Crystal  Case  Theory  Remark  Total integrated IR intensity of their stretching bands before the step (out-of-plane polarization) [km/mol]
α-cristobalite SiO2(101) with 4.9 single silanols per nm²  those unreacted O-H bonds that were held in place (5 per cell) around the step O-MoCl4* + H2O → O-MoCl3(OH)* + HCl (earlier: MoCl5 binds at O-H and loses Cl as HCl), 1.6 nm² cell  finite-field PBEsol  not checked against measurements; each bond is taken as a local mode  158